First-principles data

Q: What does PET-OMat-S (machine-learned potential) give for a Pb-for-Zr substitution (site 2 of 2) in SrHfZr₂N₄ in R3m (1 in 8)?
A: The substitution energy is 6.64 eV.